Calculated properties

Formula & Space group & System & Method & Remark & Substitution energy [eV] \\
\hline
MgBaSiS₄ & No. 11 & cesium-for-barium substitution, 1 out of 4 & AM05 & - & 2.6 \\
A15 BiNb₃ & - & aluminum-for-bismuth substitution, 1 out of 8 & BEEF-vdW & doubtful: it includes the strain energy of another functional's geometry & -0.9 \\
Ba₂LaRuO₆ (barium lanthanum ruthenium oxide) & No. 148 & lead-for-ruthenium substitution, 1 out of 4 & vdW-DF2 & not the ground state; doubtful: it includes the strain energy of another functional's geometry & 2.4 \\
PtTa₂S₆ (platinum tantalum sulfide) & No. 12 & arsenic-for-sulfur substitution (site 1 of 3), 1 out of 18 & SOGGA & doubtful: it includes the strain energy of another functional's geometry & 1.5 \\
CoNiCu₃Al₅ intermetallic & No. 99 & cadmium-for-aluminum substitution (site 5 of 5), 1 out of 20 & r²SCAN+rVV10 & doubtful: it includes the strain energy of another functional's geometry & 1.2 \\
CoAl₆Si₂ (cobalt aluminum silicide) & No. 157 & indium-for-silicon substitution, 1 out of 12 & DFT (LDA) & doubtful: it includes the strain energy of another functional's geometry & 0.8 \\
zinc aluminate spinel & No. 227 & beryllium-for-zinc substitution, 1 out of 8 & DFT-PBEsol & - & -1.8 \\
tungsten diphosphide & No. 12 & silver-for-tungsten substitution, 1 out of 12 & DFT-PBEsol & - & 3.4 \\
Ta2NbW3 & C2/m & Hf substituting for Ta (site 2 of 3), 1 in 12 & DFT-HSE06 & - & 1.0 \\
ZrAgZn₂ intermetallic & No. 123 & aluminum-for-zinc substitution, 1 out of 16 & r²SCAN+SOC & - & -0.3 \\
Mg₂Rh₅GaB₂ (magnesium rhodium gallium boride) & No. 127 & tin-for-gallium substitution, 1 out of 4 & DFT-HSE06 & - & 0.7 \\
delta′-dititanium nitride & No. 141 & zirconium-for-titanium substitution, 1 out of 20 & DFT (LDA) & doubtful: it includes the strain energy of another functional's geometry & 0.4 \\
NaGeSb & No. 186 & tin-for-antimony substitution, 1 out of 8 & DFT-r2SCAN & doubtful & 0.5 \\
Mg₂La intermetallic & No. 194 & cadmium-for-magnesium substitution (site 1 of 2), 1 out of 24 & DFT-PBEsol & - & -0.5 \\
La₂GeI₂ & - & selenium-for-iodine substitution in a sheet, 1 out of 14 & DFT-r2SCAN & - & 0.7 \\
Hf₆CN & No. 163 & zirconium-for-hafnium substitution, 1 out of 24 & PET-OMat-S (machine-learned potential) & - & 0.0 \\
ScPdAg intermetallic & No. 107 & cobalt-for-palladium substitution, 1 out of 9 & BEEF-vdW & doubtful: it includes the strain energy of another functional's geometry & 1.7 \\
Sr2CuO2Cl2 & I4/mmm & S substituting for Cl, 1 in 10 & BEEF-vdW & doubtful: it includes the strain energy of another functional's geometry & 2.3 \\
ZrFe₄Au intermetallic & No. 216 & manganese-for-iron substitution, 1 out of 16 & DFT-r2SCAN & - & 0.2 \\
Ca₃Pd₂Au₇ intermetallic & No. 12 & sodium-for-calcium substitution (20-fold site), 1 out of 9 & DFT-PBEsol & - & 1.6 \\
TiAl₂ intermetallic & No. 141 & tantalum-for-titanium substitution, 1 out of 8 & PET-OMat-S (machine-learned potential) & - & 0.6 \\
ScTiMn4 & F-43m & Ta substituting for Sc, 1 in 4 & DFT-r2SCAN & doubtful & -0.5 \\
YTl2BiS4 & P2/m & Sn substituting for Bi, 1 in 4 & r²SCAN+rVV10+SOC & - & 0.0 \\
InGa₆P₇ (indium gallium phosphide) & No. 160 & aluminum-for-gallium substitution (site 1 of 6), 1 out of 18 & DFT-HSE06 & doubtful: it includes the strain energy of another functional's geometry & -0.4 \\
LaAg₆Al₂ intermetallic & No. 123 & germanium-for-aluminum substitution, 1 out of 8 & DFT-PBEsol & - & -0.4 \\
ilmenite-type LiNbO3 & R-3 & V substituting for Nb, 1 in 8 & DFT-PBEsol & - & 1.2 \\
CaScCuS₃ (calcium scandium copper sulfide) & No. 63 & strontium-for-scandium substitution, 1 out of 6 & DFT-HSE06 & - & 2.2 \\
TaRh intermetallic & No. 51 & zirconium-for-tantalum substitution (site 1 of 2), 1 out of 12 & DFT-r2SCAN & - & -0.2 \\
L10 CuAu & No. 123 & molybdenum-for-copper substitution, 1 out of 16 & MACE-MPA-0 (machine-learned potential) & - & 1.8 \\
Y₆PdNi intermetallic & No. 26 & scandium-for-yttrium substitution (site 2 of 4), 1 out of 24 & DFT-HSE06 & - & 0.1 \\
HgZnSe₂ (mercury zinc selenide) & No. 122 & indium-for-mercury substitution, 1 out of 10 & PET-OMat-S (machine-learned potential) & - & -0.6 \\
CaAg₂In₅ intermetallic & No. 71 & lithium-for-silver substitution, 1 out of 6 & DFT (LDA) & doubtful: it includes the strain energy of another functional's geometry & -0.3 \\